First-principles data

crystal	space group	case	theory	remark	result	experiment
MgCd<sub>5</sub>Te<sub>6</sub>	P-4m2, tetragonal	neutral vacant Cd site (site 2 of 3), 24-site supercell, all Δμ = 0 relative to the elemental phases	PBEsol	-	formation enthalpy 2.6 eV	-
Mg<sub>3</sub>Y<sub>3</sub>PdCu<sub>2</sub>	P-62m, hexagonal	-	SevenNet-0 (machine-learned potential)	-	lowest zone-center optical phonon frequency (negative if imaginary) 69.02 cm-1	-
Hf3WC4	C2/m	(010) surface, 6.4 Å film	PBEsol	-	workfunction 3.8 eV	-
HfSiO4	I41/amd	Au substituting for Hf, 1 in 8	r2SCAN	doubtful: it includes the strain energy of another functional's geometry	energy of substitution 15.4 eV	-
Ca<sub>2</sub>PdZn<sub>4</sub>Si<sub>3</sub>	P-4m2, tetragonal	Cd at the Ca position, 1 of 8 replaced	MACE-MPA-0 (machine-learned potential)	-	energy of substitution 2.3 eV	-
TaCo<sub>2</sub>Ni	R-3m, rhombohedral	-	HSE06	-	N(E) within ~0.4 eV of E<sub>F</sub> 0.440 states/eV per atom	-
pyrochlore In<sub>2</sub>Ge<sub>2</sub>O<sub>7</sub>	-	Co at the In position, 1 of 8 replaced	r2SCAN	doubtful	calculated largest gap near E<sub>F</sub> 0.480 eV	undoped In2Ge2O7 (C2/m): band gap 4.43 eV
TiHf<sub>5</sub>C<sub>5</sub>N	P2/m, monoclinic	neutral N self-interstitial, simulation box of 24 atoms	r2SCAN+SOC	-	N(E) within ~0.4 eV of E<sub>F</sub> 0.203 states/eV per atom	-
Nb<sub>5</sub>Bi	Cmmm, orthorhombic	(100)-oriented surface, 9.2-Å-thick slab	HSE06	-	calculated bandgap 0.0 eV	-
SnC	R-3m, rhombohedral	Sb at the Sn position, 1 of 14 replaced	PBEsol	-	N(E) within ~0.4 eV of E<sub>F</sub> 0.210 states/eV per atom	-
Bi<sub>2</sub>InSbTe<sub>6</sub>	-	(010)-cut slab, ~10 Å thick, indexed on the ordered crystal's axes, outermost Sb replaced by V	HSE06	-	calculated bandgap 0.0 eV	-
Cr8Ru	I4/mmm	(110) surface, 18.1 Å film	HSE12	-	calculated bandgap 0.0 eV	-
CoPd2	Immm	(110) surface, 10.9 Å film	r2SCAN	-	surface energy γ 1.6 J/m²	-
SiSn	Fmmm	(001) surface, 21.9 Å film, hydrogen-capped	TM	doubtful: it includes the strain energy of another functional's geometry	surface energy γ relative to the bulk crystal and gas-phase H<sub>2</sub> 0.804 J/m²	-
Sr6AlSb2	P-62m	(10-10) surface, 7.5 Å film	PET-OMat-S (machine-learned potential)	-	surface energy γ 0.4 J/m²	-
NbV<sub>2</sub>Ga<sub>2</sub>	C2/m, monoclinic	neutral vacant vanadium site, simulation box of 30 atoms	r2SCAN+D3(BJ)	-	N(E) within ~0.4 eV of E<sub>F</sub> 0.639 states/eV per atom	-
ordered Ga<sub>0.25</sub>Al<sub>0.75</sub>Sb	P3m1, trigonal	neutral Sb-on-Ga antisite, 32-site supercell, all Δμ = 0 relative to the elemental phases	LDA	doubtful: it includes the strain energy of another functional's geometry	formation enthalpy 1.5 eV	-
ordered Si<sub>0.5</sub>Ge<sub>0.5</sub>	P2<sub>1</sub>/m, monoclinic	(010)-oriented surface, H-passivated thin film, t = 5.9 Å	PBEsol	-	ionization potential 4.7 eV	-
Cu<sub>5</sub>In	Cmmm, orthorhombic	-	r2SCAN	-	ΔE<sub>f</sub> 0.0 eV/atom	-
Sr<sub>2</sub>NiPt<sub>5</sub>Ga<sub>8</sub>	I4/mmm, tetragonal	close dopant pair	PBEsol	doubtful	N(E) within ~0.4 eV of E<sub>F</sub> 0.447 states/eV per atom	-
SnSbAs<sub>2</sub>	R3m, rhombohedral	Bi at the Sn position, 1 of 7 replaced	LDA	-	N(E) within ~0.4 eV of E<sub>F</sub> 0.374 states/eV per atom	-
Zr<sub>4</sub>AuAs	P4/mcc, tetragonal	Ti at the Zr position, 1 of 16 replaced	PET-MAD-S 1.6 (machine-learned potential)	-	energy of substitution 0.5 eV	-
Ti2Ag	I4/mmm	Rh substituting for Ag, 1 in 9	r2SCAN+SOC	-	N(E) within ~0.4 eV of E<sub>F</sub> 0.640 states/eV per atom	-
hexagonal Laves phase Be<sub>2</sub>W	-	-	SOGGA	-	N(E) within ~0.4 eV of E<sub>F</sub> 0.246 states/eV per atom	-
LaRhAl<sub>5</sub>	P4/mmm, tetragonal	Zn at the Al position (3-fold site), 1 of 20 replaced	PET-MAD-S 1.6 (machine-learned potential)	-	energy of substitution 0.4 eV	-
La4GeBiTe2	P2/m	Mo substituting for Bi, 1 in 4	HSE06	-	N(E) within ~0.4 eV of E<sub>F</sub> 0.164 states/eV per atom	-
GaAl<sub>3</sub>N<sub>2</sub>P<sub>2</sub>	Cm, monoclinic	(010)-oriented surface, 8.6-Å-thick slab	HSE06	-	ionization potential 5.4 eV	-
Pb<sub>2</sub>ZnO<sub>2</sub>Cl<sub>2</sub>	C2/m, monoclinic	2D form, 1-layer	r2SCAN+rVV10	-	ΔE<sub>f</sub> -1.4 eV/atom	-
HoSI	Pmmn, orthorhombic	2D form, 1-layer	rVV10+SOC	-	net magnetization 1.3 μ_B/atom	-
BeGeAs2	I-42d	-	PET-MAD-S 1.6 (machine-learned potential)	-	Hill shear modulus 51.18 GPa; Young's modulus (Voigt–Reuss–Hill average) 123.5 GPa; C<sub>11</sub> 119.0 GPa; C<sub>12</sub> 45.31 GPa; C<sub>13</sub> 45.19 GPa; C<sub>33</sub> 120.9 GPa	-
CdHg<sub>3</sub>Zn<sub>3</sub>Te<sub>7</sub>	R3m, rhombohedral	neutral vacant Te site (site 2 of 7), 42-site supercell, all Δμ = 0 relative to the elemental phases	r2SCAN	-	formation enthalpy 1.9 eV	-
CoPt4Ni2Cu	P4mm	-	PBEsol	-	cell length a 2.691 Å; lattice parameter c 14.35 Å	-